DFT results

Formula & Space group & System & Functional & Remark & Result \\
\hline
MgBe2Zn2S5 & R3m & (11-20) surface, 5.5 Å film & PBEsol & - & ionization energy 6.2 eV \\
PuRu(110) surface & Pm$\bar{3}$m & d$_{slab}$ = 14.1 Å & LDA & doubtful & net magnetic moment 2.2 μB/atom \\
VRh3 & P63/mmc & (0001) surface, 8.5 Å film & r2SCAN & - & calculated band gap 0.0 eV \\
Ga$_3$N$_2$P(100) surface & Imm2 & d$_{slab}$ = 6.8 Å & LDA & - & electron affinity 4.2 eV \\
CdZn5S5Se & R3 & neutral S-on-Se antisite, 48-atom cell & PBEsol+D3 & - & calculated widest gap near the Fermi level 1.891 eV; calculated gap between filled and empty levels 1.891 eV \\
AgSe3I & Pmna & S substituting for Se (3-fold site), 1 in 24 & r²SCAN+D3(BJ) & doubtful: it includes the strain energy of another functional's geometry & substitution energy 0.0 eV \\
InGa$_3$Te$_3$Se & P3m1 & substitutional Bi impurity at the Se site, site fraction 1/4 & HSE06+D3(BJ) & doubtful & net spin moment of the cell 0.500 μB; largest spin moment on one atom 0.163 μB \\
RuIrNi2Al4 & R-3m & - & AM05 & - & density of states within about 0.4 eV of the Fermi level 0.473 states/eV per atom \\
Hf$_4$VN$_4$(100) surface & I4/m & d$_{slab}$ = 3.4 Å & r²SCAN+SOC & doubtful: it includes the strain energy of another functional's geometry & surface energy 2.0 J/m2 \\
Y$_3$PtAl$_3$Si$_2$(10$\bar{1}$0) surface & P$\bar{6}$2m & d$_{slab}$ = 17.8 Å & MS-B86bl & doubtful: it includes the strain energy of another functional's geometry & surface energy 1.1 J/m2 \\
RbCuMnTe$_2$ & Imm2 & - & r2SCAN & - & lattice constant a 4.342 Å; lattice constant b 4.342 Å; lattice constant c 15.34 Å \\
magnesium sulfide (MgS) & P4$_2$/mnm & (101) surface plane, d$_{slab}$ = 10.5 Å & revTPSS & - & ionization energy 6.3 eV \\
Ba$_2$CN$_2$Br$_2$ & C2/m & substitutional Se impurity at the Br site, site fraction 1/8 & HISS & - & calculated widest gap near the Fermi level 3.349 eV; calculated gap between filled and empty levels 1.938 eV; net spin moment of the cell 1 μB; largest spin moment on one atom 0.802 μB \\
NiPS(100) surface & P2$_1$/c & d$_{slab}$ = 11.0 Å & HSE06 & - & calculated band gap 0.0 eV \\
ordered Hf$_{0.5}$Ti$_{4.5}$Ge$_3$ & P312 & neutral Hf-on-Ti antisite defect (site 1 of 4), 32-atom cell, μ$_i$ = μ$_i$(pure element) & HSE06 & doubtful: it includes the strain energy of another functional's geometry & formation energy -0.2 eV \\
Cu$_5$GaAl$_2$ & I4/mmm & - & r2SCAN & - & formation energy -0.2 eV/atom \\
Ba$_4$N$_2$BrI & C2/m & - & PBEsol & doubtful: it relaxed to a cell whose proportions differ from the given one's by over 8% & mean electron effective mass 0.54 m_e \\
RhPt$_8$Pd$_2$(100) surface & C2/m & d$_{slab}$ = 20.3 Å & HSE06 & - & calculated band gap 0.0 eV \\
CaAuZn$_2$ & - & thin film exposing the (010) face, film thickness ~10 Å, plane indexed on the ordered lattice, Sr replacing the outermost Ca atoms & WC & - & density of states within about 0.2 eV of the Fermi level 0.579 states/eV per atom \\
YAu$_2$Al$_2$ & I4/mmm & - & HSE06 & - & calculated band gap 0.0 eV \\
La$_3$Mn$_2$N$_5$ & Immm & - & HISS & not the ground state & largest spin moment on one atom 3.244 μB \\
SrRh2Ga2 & I4/mmm & - & SOGGA & - & density of states within about 0.2 eV of the Fermi level 0.327 states/eV per atom \\
La$_2$Ag$_2$SiSn(11$\bar{2}$0) surface & P3m1 & d$_{slab}$ = 9.3 Å & SG4 & doubtful: it includes the strain energy of another functional's geometry & surface energy 1.2 J/m2 \\
ordered Hg$_{0.6}$Zn$_{0.4}$Te & Imm2 & - & PBEsol & - & lowest optical phonon at the zone centre (negative if imaginary) 21.63 cm⁻¹ \\
ScPd$_6$PbGe & P$\bar{6}$ & - & r²SCAN+rVV10 & - & formation energy -0.5 eV/atom \\
GaAl$_5$N$_5$As & Cm & - & PET-OMat-S (machine-learned potential) & - & volume 12 Å³/atom \\
ordered Cd$_{0.25}$Hg$_{0.75}$As$_2$ & C222 & - & r2SCAN & - & energy of mixing from CdAs2 and HgAs2 in the I4122 structure 4.155 meV/atom \\
ZrTa$_2$Ir$_9$ & P4/mmm & neutral Ir vacancy (site 2 of 4), calculated in a cell of 24 atoms & r2SCAN & - & density of states within about 0.4 eV of the Fermi level 0.579 states/eV per atom \\
AuGaTe2 & I-42d & neutral Au vacancy, 32-atom cell, from the pure elements & BEEF-vdW & doubtful: it includes the strain energy of another functional's geometry & formation energy -0.3 eV \\
Pb8Sn2Se5Te5 & P1 & Sb substituting for Te (site 2 of 5), 1 in 10 & PET-MAD-S 1.6 (machine-learned potential) & - & substitution energy 0.9 eV \\
W$_3$Au & Fm$\bar{3}$m & - & r2SCAN & - & density 19.00 g/cm³; mean distance to the nearest neighbour 2.770 Å; lattice constant a 6.396 Å; mean distance from W to its 8 nearest neighbours 2.770 Å; mean distance from Au to its 8 nearest neighbours 2.770 Å \\
VFeIrRh & I$\bar{4}$m2 & neutral Ir vacancy, 32-atom cell, μ$_i$ = μ$_i$(pure element) & PET-OMat-S (machine-learned potential) & - & formation energy 2.6 eV \\